Calculated properties

Crystal  Space group  Method  Result
Ga₂Ni₄Ca  P4₂/mnm, tetragonal  r2SCAN  absolute value of eQV_zz/h at the nickel nucleus 5.51 MHz; highest ν_NQR(Ni) 3.08 MHz; V_zz at the Ga nucleus 9.72 ×10²¹ V/m²; asymmetry parameter of the electric field gradient at Ga 0.20; absolute value of eQV_zz/h at the gallium nucleus 40.2 MHz; highest ν_NQR(Ga) 20.2 MHz
Mo₂Lu₂C₃  C2/m, monoclinic  r2SCAN  absolute value of eQV_zz/h at the molybdenum nucleus 5.42 MHz; highest ν_NQR(Mo) 1.61 MHz
InPd₃Ti  C2/c, monoclinic  r2SCAN  absolute value of eQV_zz/h at the indium nucleus 41.8 MHz; highest ν_NQR(In) 6.65 MHz
K₂ZrB₂O₆  R-3m, rhombohedral  r2SCAN  absolute value of eQV_zz/h at the zirconium nucleus 6.44 MHz; highest ν_NQR(Zr) 1.93 MHz; V_zz at the B nucleus 2.70 ×10²¹ V/m²; asymmetry parameter of the electric field gradient at B 0.00; absolute value of eQV_zz/h at the boron nucleus 2.65 MHz; highest ν_NQR(B) 1.32 MHz
Sr3B2N4  Immm  r2SCAN  absolute value of eQV_zz/h at the nitrogen nucleus 0.923 MHz; highest ν_NQR(N) 0.753 MHz
NbNd₂KO₆  C2/m, monoclinic  r2SCAN  absolute value of eQV_zz/h at the niobium nucleus 69.1 MHz; highest ν_NQR(Nb) 11.5 MHz
Ga₂InLa₂  P4/mbm, tetragonal  r2SCAN  absolute value of eQV_zz/h at the indium nucleus 115 MHz; highest ν_NQR(In) 19.2 MHz; V_zz at the Ga nucleus -8.14 ×10²¹ V/m²; asymmetry parameter of the electric field gradient at Ga 0.80; absolute value of eQV_zz/h at the gallium nucleus 33.7 MHz; highest ν_NQR(Ga) 18.5 MHz
Ti3NbMo  C2/m  r2SCAN  absolute value of eQV_zz/h at the molybdenum nucleus 2.20 MHz; highest ν_NQR(Mo) 0.628 MHz